## hydroxylated (001) face of anatase-phase TiO2 bearing 4.7 terminal OH groups per square nanometer, Al atom (bonded to 3 Cl, and to O of the surface) of intact adsorbed AlCl3, at a coverage of 0.78/nm²
r²SCAN+rVV10 results
remark: the real surface's full reconstruction is left out
bond length Al-Cl: 2.13 Å
bond length Al-O (to the surface): 1.81 Å
height above the adsorbate-free surface's top heavy atom: 1.7 Å